Calculated properties

homogeneous gas reaction in which SiBr4 and Ga(CH3)3 swap ligands to yield SiBr3CH3 and Ga(CH3)2Br; ωB97X-D3(BJ); d(Si-Br) for the reacting bond of reactant 1 2.18 Å; BO_Mayer(Si–Br) of the reacting bond in reactant 1 1.26; Hirshfeld partial charge on the Si atom of the first reactant 0.25 e; d(Ga–C) of the reacting bond in the second reactant 1.97 Å; Mayer bond order of the reacting Ga-C bond in the second reactant 1.03; Hirshfeld charge on Ga in the second reactant 0.52 e
the gas-phase protolysis SiH3Br + H2 → SiH4 + HBr; ωB97X-D3(BJ); d(Si-Br) for the reacting bond of reactant 1 2.21 Å; BO_Mayer(Si–Br) of the reacting bond in reactant 1 1.13; Hirshfeld partial charge on the Si atom of the first reactant 0.31 e; bond length r(H–H) for the reacting bond of reactant 2 0.76 Å; Mayer bond order of the reacting H–H bond in the second reactant 1.00